Computed values

SiCl$_{3}$OH* → SiCl$_{3}$* + OH* on Si-terminated tetragonal MoSi$_{2}$(112); rev-vdW-DF2; d$_{TS}$(O-Si), breaking bond 1.74 Å; rigid-slab imaginary frequency at the first-order saddle point, given as a positive number 18 1/cm; net adsorbate charge at the transition state from Bader analysis -0.47 e; ZPE correction to E$_{a}$,fwd -0.01 eV
the reaction SiIOC(CH3)(CHC(CH3)(O))* → acac* + SiI* on Si-terminated MnP-type RhSi(011) (axes b < a < c), acac: acetylacetonate; rev-vdW-DF2; d$_{TS}$(O-Si), breaking bond 2.20 Å; rigid-slab imaginary frequency at the first-order saddle point, given as a positive number 85 1/cm; net adsorbate charge at the transition state from Bader analysis -0.50 e; ZPE correction to E$_{a}$,fwd -0.06 eV
SiIOH(ads) → OH(ads) + SiI(ads) on Mo$_{3}$Si(110) with Si termination; rev-vdW-DF2; d$_{TS}$(O-Si), breaking bond 2.21 Å; rigid-slab imaginary frequency at the first-order saddle point, given as a positive number 91 1/cm; net adsorbate charge at the transition state from Bader analysis -0.78 e; ZPE correction to E$_{a}$,fwd -0.01 eV
scission of surface-bound SiHOH into surface-bound OH and SiH on Mo(111); rev-vdW-DF2; d$_{TS}$(O-Si), breaking bond 2.49 Å; rigid-slab imaginary frequency at the first-order saddle point, given as a positive number 173 1/cm; net adsorbate charge at the transition state from Bader analysis -0.90 e; ZPE correction to E$_{a}$,fwd -0.06 eV
dissociation of adsorbed SiO into adsorbed O and Si on the Si-terminated IrSi(011) surface (lattice parameters b < a < c); rev-vdW-DF2; d$_{TS}$(O-Si), breaking bond 3.67 Å; rigid-slab imaginary frequency at the first-order saddle point, given as a positive number 76 1/cm; net adsorbate charge at the transition state from Bader analysis -0.41 e; ZPE correction to E$_{a}$,fwd -0.02 eV
the reaction SiIOC(CH3)(CHC(CH3)(O))* → acac* + SiI* on Ru/Si-terminated CsCl-type RuSi(110), acac: acetylacetonate; rev-vdW-DF2; d$_{TS}$(O-Si), breaking bond 2.83 Å; rigid-slab imaginary frequency at the first-order saddle point, given as a positive number 37 1/cm; net adsorbate charge at the transition state from Bader analysis -1.05 e; ZPE correction to E$_{a}$,fwd -0.02 eV
the reaction SiOCH3* → CH3O* + Si* on Si-terminated TaSi2(10-12); rev-vdW-DF2; d$_{TS}$(O-Si), breaking bond 1.82 Å; rigid-slab imaginary frequency at the first-order saddle point, given as a positive number 75 1/cm; net adsorbate charge at the transition state from Bader analysis -0.54 e; ZPE correction to E$_{a}$,fwd -0.02 eV
scission of surface-bound SiH$_{2}$OH into surface-bound SiH$_{2}$ and OH on Ru(10$\bar{1}$5); rev-vdW-DF2 (remark: the barrier may be far too high, as the path may not begin at the reactant's lowest pose); d$_{TS}$(O-Si), breaking bond 2.41 Å; rigid-slab imaginary frequency at the first-order saddle point, given as a positive number 209 1/cm; net adsorbate charge at the transition state from Bader analysis -0.08 e; ZPE correction to E$_{a}$,fwd 0.00 eV
SiOCH$_{3}$(ads) → CH$_{3}$O(ads) + Si(ads) on Si-terminated NbSi$_{2}$(10$\bar{1}$2); rev-vdW-DF2; d$_{TS}$(O-Si), breaking bond 1.89 Å; rigid-slab imaginary frequency at the first-order saddle point, given as a positive number 61 1/cm; net adsorbate charge at the transition state from Bader analysis -0.44 e; ZPE correction to E$_{a}$,fwd -0.02 eV
SiHOCH(CH$_{3}$)$_{2}$* dissociation to CH$_{3}$CH(CH$_{3}$)O* and SiH* on the silicon-terminated (021) surface of C49-phase TiSi$_{2}$ (a < c < b setting); rev-vdW-DF2; d$_{TS}$(O-Si), breaking bond 2.23 Å; rigid-slab imaginary frequency at the first-order saddle point, given as a positive number 160 1/cm; net adsorbate charge at the transition state from Bader analysis -0.63 e; ZPE correction to E$_{a}$,fwd -0.04 eV
surface step SiO(ads) → O(ads) + Si(ads) on NiSi$_{2}$(111) with Si termination; rev-vdW-DF2; d$_{TS}$(O-Si), breaking bond 2.85 Å; rigid-slab imaginary frequency at the first-order saddle point, given as a positive number 149 1/cm; net adsorbate charge at the transition state from Bader analysis -1.02 e; ZPE correction to E$_{a}$,fwd -0.03 eV
surface reaction SiH$_{2}$OC(CH$_{3}$)(CHC(CH$_{3}$)(O))(ads) → acac(ads) + SiH$_{2}$(ads) on PtSi(011) with Si termination (lattice parameters b < a < c), acac: acetylacetonate; rev-vdW-DF2 (remark: a much lower path may exist); d$_{TS}$(O-Si), breaking bond 2.18 Å; rigid-slab imaginary frequency at the first-order saddle point, given as a positive number 192 1/cm; net adsorbate charge at the transition state from Bader analysis -0.61 e; ZPE correction to E$_{a}$,fwd -0.08 eV
acac-release step SiHOC(CH$_{3}$)(CHC(CH$_{3}$)(O))* ⟶ acac* + SiH* at the Rh(111) surface, acac: acetylacetonate; rev-vdW-DF2 (remark: the saddle has no imaginary mode on a rigid slab); d$_{TS}$(O-Si), breaking bond 2.20 Å; net adsorbate charge at the transition state from Bader analysis 0.17 e; ZPE correction to E$_{a}$,fwd -0.04 eV
splitting of surface-bound SiClOC(CH$_{3}$)(CHC(CH$_{3}$)(O)) into surface-bound acac and SiCl fragments on the CoSi$_{2}$(111) slab terminated by silicon, acac: acetylacetonate; rev-vdW-DF2; d$_{TS}$(O-Si), breaking bond 2.62 Å; rigid-slab imaginary frequency at the first-order saddle point, given as a positive number 87 1/cm; net adsorbate charge at the transition state from Bader analysis -1.76 e; ZPE correction to E$_{a}$,fwd -0.03 eV
the reaction SiOCH(CH2N(CH3)2)(CH3)* → dmap* + Si* on Ni/Si-terminated NiSi(111), dmap: 1-dimethylamino-2-propoxide; rev-vdW-DF2 (remark: a lower path, on which other bonds change too, may exist; a much lower path may exist); d$_{TS}$(O-Si), breaking bond 2.16 Å; rigid-slab imaginary frequency at the first-order saddle point, given as a positive number 51 1/cm; net adsorbate charge at the transition state from Bader analysis -0.50 e; ZPE correction to E$_{a}$,fwd -0.04 eV
dissociation of adsorbed SiO into adsorbed O and Si on Al/Rh-terminated RhAl(110); rev-vdW-DF2; d$_{TS}$(O-Si), breaking bond 2.58 Å; rigid-slab imaginary frequency at the first-order saddle point, given as a positive number 121 1/cm; net adsorbate charge at the transition state from Bader analysis -0.90 e; ZPE correction to E$_{a}$,fwd -0.04 eV